DFT (PBEsol) run on η-AuSn4 (#68), -3% uniaxial strain parallel to [100] finished: softest optical mode frequency at q = 0 (negative if unstable) = 34.30 cm⁻¹